Computed values

We ran r2SCAN on Co3PtN in P3m1 (remark: the magnetic order is undecided) and found that its net magnetization is 0.00 μB per atom.
We ran r2SCAN+U on TlMnZrF7 in Cmcm and found that its spin polarisation of the current along its most favourable direction is 0.0 %, its maximum altermagnetic spin splitting is 0.00 eV and its average altermagnetic spin splitting is 0.000 eV.
We ran r2SCAN on TiMnRh2 in P4/mmm (remark: the magnetic order is undecided) and found that its net magnetization is 0.00 μB per atom.
When Li2Mn7Bi8 in P-3m1 is calculated with r2SCAN+rVV10, the volume per atom is 22.8 Å³/atom.
We ran r2SCAN on Ba4Mo13O14N7 in Pmna and found that its volume per atom is 12.4 Å³/atom.
When MoBrCl2 in R-3c is calculated with r2SCAN+U+rVV10, the E_f is -1.11 eV/atom.
When Li6NbPS8 in P-42m is calculated with HSE06, the calculated bandgap is 3.11 eV.
We ran PBE+U on alpha-Fe2O3 in R-3c and found that its E_f is -1.65 eV/atom. As measured, it has a formation enthalpy of -824.2 kJ/mol (α, 298 K).
When CsAg3S2 in P-3m1 is calculated with r2SCAN, the calculated bandgap is 2.39 eV.
We ran r2SCAN+U on NaLiV2Cl6 in R3 and found that its volumetric mass density is 2.68 g cm⁻³ and its ΔE vs. competing phases is 22 meV/atom.
When Li2CaSn in P6_3/mmc is calculated with PBE, the E_f is -0.37 eV/atom.
We ran r2SCAN on La2Ag2O2Br5 in C2/m and found that its net magnetization is 0.00 μB per atom.